Crystal; Space group; System; Method; Remark; Result
gas-phase dissociative ionization e⁻ + SiI(NMe2)2 → Si(NMe2)2 + I⁺ + 2 e⁻; -; -; CCSD(T)//ωB97X-D3(BJ); not checked against measurements; thermodynamic threshold (T = 0 K) 11.65 eV
transition state of the gas-phase protolysis Nb(N(CH3)2)5 + N2H4 → Nb(N(CH3)2)4(NH2NH) + HN(CH3)2; -; singlet reaction channel; ωB97X-D3(BJ); -; "absolute frequency of the imaginary mode 1341 1/cm; Hirshfeld charge of the first reactant fragment 0.04 e"
Zr substituting for Cu at the (211) twin boundary in θ-CuAl2; -; substituting for Cu 0.7 Å from the boundary plane, one solute atom per 0.74 nm²; r²SCAN; "not checked against measurements; a lower, rearranged form isn't counted"; segregation energy from substitutional solution in the CuAl2 bulk (negative when the solute is bound) -0.84 eV
amorphous Si2N2O with surface concentrations [NH2] = 1.7 nm⁻², [OH] = 3.4 nm⁻² and [NH] = 3.4 nm⁻²; -; etch step (*NH)2(*O)Si(OH) + HF(g) + HF(g) → (*NH)2SiF(OH) + *OH + HF(g) (HF breaking the Si-O back bond, with a second HF as the proton's relay), Si site with initial bond lengths Si-O 1.62, 1.66 Å and Si-N 1.70, 1.73 Å, breaking the 1.66 Å bond, 1.18 nm² cell; rev-vdW-DF2//r²SCAN+rVV10; "not checked against measurements; its edge-sharing tetrahedra may be unusually reactive; one patch of a glass that a learned potential made; one site of one small amorphous model; the surface is metastable, as it has a lower form"; "E(separated products) − E(separated reactants) -0.67 eV; reaction energy ΔE_r (free reactants to adsorbed products, desorption excluded) -1.01 eV; desorption energy of the gas-phase product 0.34 eV"
tetragonal strontium titanate; I4/mcm; point defect Mn_Ti, spin magnetic moments of 3 and 4 μB in charge states 0 and -1, respectively; r²SCAN; "depends on the cell's size; may include a distortion of the host itself; such energies were too low in their lab check"; "vertical photoionization energy for electron emission from charge state -1 1.35 eV; photon energy of vertical emission on hole capture at charge -1, if radiative 0.95 eV"
amorphous In-Zn oxide (In:Zn = 2:1); -; O atom (bonded to 4 In at 2.17 to 2.36 Å), defect-free, quenched sample 8; r²SCAN with semicore states; "such values missed their lab check; a learned potential made the glass"; electric quadrupole coupling constant C_Q of the O-17 nucleus 1.83 MHz
α-cristobalite SiO2(101) with a single-silanol density of 4.9 nm⁻²; -; loss peak (mostly the O-H stretch of OH bonded to Si) in the infrared difference spectrum (after less before, reacting groups only, field normal to the surface, 20 cm-1 line width) of the step O-SiMe3* + [AlMe2(OiPr)]2 → O-Al2Me3(OiPr)2* + SiMe4 (earlier: SiMe3(NMe2) binds at O-H and loses NMe2 as HNMe2), cell area 1.6 nm²; r²SCAN+rVV10; "such values missed their lab check in r2SCAN+rVV10; the product may have lower forms"; harmonic vibrational frequency 3782 1/cm
thermal ALD of Ir on Ir(111) from Ir(hfac)(CO)2, then HCHO; -; doses: 10 Pa for 2 s then 100 Pa for 10 s, with 5 s purges, hfac: hexafluoroacetylacetonate; a mean-field microkinetic model on r²SCAN+rVV10//rev-vdW-DF2 (worse than guessing on published processes); "this model missed its lab check; the model has no sink for the precursor's carbon, so any that stays limits growth; no growth of Ir, with solid C favoured; that may be false, as this functional puts deposition too far uphill; not yet steady; a gap in growth may be false, as a full layer can jam in the model"; net GPC (Ir, 300 °C) 0.047 atoms/nm²